Task: estimate the AM05 result for rhombohedral HfV2C2 (R-3m).
Answer: enthalpy of formation -0.59 eV/atom

Task: estimate the DFT-r2SCAN result for orthorhombic Ni2CuAl (Pmmm).
Answer: theoretical density 7.664 g/cm3, average nearest-neighbor distance ⟨dNN⟩ 2.461 Å, unit-cell edge length a 2.703 Å, length of lattice vector b 3.151 Å, lattice parameter c 5.288 Å and average nearest-neighbor distance at the 12-coordinate Ni site 2.532 Å

Q: What does DFT-HSE06 give for monoclinic HgP2 (C2/m)?
A: The density of electronic states g(E) within roughly 0.2 eV on either side of the Fermi level is 0.277 states/eV per atom and the Fermi-surface average of vF is 9.839 10⁵ m/s.

Q: What does DFT-r2SCAN give for tetragonal SrCaSb (I4/mmm) (under 8 GPa pressure)?
A: The unit-cell edge length a is 4.609 Å, the lattice parameter c is 16.56 Å, the theoretical density is 4.712 g/cm3, the average nearest-neighbor distance ⟨dNN⟩ is 3.183 Å, the minimum distance from Ca to its nearest neighbors is 3.175 Å and the d_max from Ca to its first coordination shell is 3.699 Å.

Q: What does DFT-HSE06 give for GeBi2Te4 (R3m)?
A: The computed VBM–CBM gap is 0.64 eV.
Experiment gives GeBi2Te4 (trigonal, R-3m) a band gap of 0.19 eV.

Q: What does DFT-HSE06 give for trigonal NbSnSSe3 (P3m1) (remark: doubtful: it includes the strain energy of another functional's geometry)?
A: The enthalpy of formation is -0.47 eV/atom.

Q: What does optPBE-vdW give for triclinic Ag4TiGeS6 (P1) (remark: doubtful)?
A: The me* is 1.37 mₑ.

Q: What does optB86b-vdW give for orthorhombic BaSrCaFeO5 (Imm2) (under 8 GPa pressure) (remark: doubtful)?
A: The largest local magnetic moment (spin contribution) is 1.844 μB.